RPBE-D3//r2SCAN+rVV10 gives GeH4 on aminated monoclinic HfO2(001) bearing 3.8 nm⁻² bridging NH2 and 3.8 nm⁻² bridging OH (coverage 0.95 per nm², intact) (remark: not checked against measurements; the surface is metastable, as it has a lower form) an adsorption energy, negative when adsorption is favourable of -0.33 eV.
ωB97X-D3(BJ) predicts that the PtF6 + CH3SH → Pt(CH3S)F5 + HF protolysis transition state in the gas phase (triplet path, step 2 of 2) has a H–F distance (bond formed in the reaction) of 0.99 Å and a Mayer bond order of the H–F bond formed in the reaction of 0.78.
LAK on r2SCAN geometries predicts that an O atom (bonded to 1 In, 1 Ga and 1 Zn; 2.87 Å from the defect) at an O vacancy holding one H (charge -1; as H on metal; the missing O was bonded to 1 In, 1 Ga and 1 Zn; nearest metals Ga at 1.7 Å, Zn at 1.7 Å, In at 2.4 Å, Ga at 2.6 Å and In at 2.9 Å) in InGaZnO4 with an amorphous structure (remark: such values missed their lab check; a learned potential made the glass; it may ionize in a larger cell; metals trap two of the electrons, and in HSE06 such forms are almost never as stable as charge +1) has a ¹⁷O C_Q of 4.30 MHz.
RPBE//rev-vdW-DF2 gives CH3N(CH2)CH2* → CH3N(CH)CH2* + H* on the Al-terminated Ni2Al3(10-11) surface an activation energy (Ea) relative to the adsorbed reactant state of 1.09 eV.
G0W0@ωB97X-D3(BJ)//ωB97X-D3(BJ) predicts that gaseous WCl3(NH2) (name: amidotrichlorotungsten) (remark: not checked against measurements) has an ionisation energy of occupied level 19, counted from the highest, degenerate levels grouped of 27.2 eV.
HSE06 predicts that aluminum on a lattice site neighboring magnesium on a lattice site in C (Fd-3m) (charge 0, spin 1/2, about Cs symmetry, nucleus: C with 4 C at 1.51 to 1.55 Å, 1.51 Å from the atom with the most spin, mean of 2 alike) has a carbon-13 contact hyperfine coupling of -8.80 MHz, an axial component b of the carbon-13 hyperfine tensor (A∥ = a + 2b) of 1.01 MHz, a N↑ − N↓ in the atom's Voronoi cell of 0.000 electrons, a Ns↑ − Ns↓ in the atom's PAW sphere of -0.001 electrons and a p contribution to the site's PAW-sphere spin magnetisation of -0.002 electrons.
r2SCAN+rVV10 predicts that a 3-atom W cluster on bare C54 TiSi2, (001) face (lowest flat-lying form) (remark: the thin slab distorts; the surface is metastable, as it has a lower form) has a shortest W-W internuclear distance in the cluster of 2.53 Å, a distance to the nearest surface Si atom of 2.50 Å, a sum of the Bader charges of the cluster atoms of -0.39 e, a cluster net spin magnetic moment from Hirshfeld analysis of 0.0 Bohr magnetons and an adhesion energy of the cluster to the support, without cluster relaxation energy (positive = attractive) of 11.80 eV.
HSE06 predicts that V_O with added H near the a-HfO2/a-SiO2 interface (5.5 Å into the amorphous SiO2 from interface 1) (remark: one site in one model; the passivant doesn't stay bonded at the defect; not checked against measurements) has an energy required to remove the H atom to a free neutral atom at fixed defect charge +2 of 0.99 eV and an energy required to remove the H atom to a free atom, with the Fermi level at the VBM of amorphous HfO2 of 3.28 eV.
TASK on r2SCAN geometries predicts that MgZnO2 in space group Pmc2₁ with 3.12% In substitution on the Mg sublattice, 6.6×10²⁰ cm⁻³ (ordered alloy, periodic array of neutral dopants, at the undoped r2SCAN lattice, no spin-orbit coupling) (remark: not checked against measurements) has a Fermi-surface spectral weight of the unfolded band of 63 %, an In band character at EF of 18 % and a projected weight of the undoped band on the atom to be replaced, at the Fermi surface of 0.3 %.
r2SCAN+rVV10 gives a single Au adatom on monolayer 1T-PtSe2 (remark: this method missed its lab check on barriers; may depend on the cell and k-mesh) a ΔE_hop, easy direction of 0.222 eV.
r2SCAN+rVV10 gives a 2-atom Mo cluster on Si(100)-(2×1), with one OH and one H on each dimer, and every OH on the same side of the row (lowest form found, including any reaction with the surface) (remark: may include a change of the surface itself; an atom lies within the surface; the lowest form lies wholly beneath the top layer; it reacts with the surface, and a lower structure may well be missing) a shortest Mo-Mo internuclear distance in the cluster of 3.22 Å, a distance to the nearest surface Si atom of 2.38 Å, a cluster net spin magnetic moment from Hirshfeld analysis of 0.0 Bohr magnetons and an adhesion energy of the cluster to the support, without cluster relaxation energy (positive = attractive) of 6.76 eV.
r2SCAN + harmonic transition-state theory gives N(i) diffusion in B2 Ti1 (P6/mmm) (in the fastest direction, along [001], under 1 bar of N2, as if the solution stayed dilute and no compound formed) (remark: not checked against measurements; one hop wasn't confirmed by a DFT saddle, so a barrier may be higher; reaching this path from the most stable site may cost more) a log10 permeability in atoms/(m·s) at 100 °C of -50.7, a log10 permeability in atoms/(m·s) at 400 °C of -20.2 and a log10 permeability in atoms/(m·s) at 800 °C of -6.1.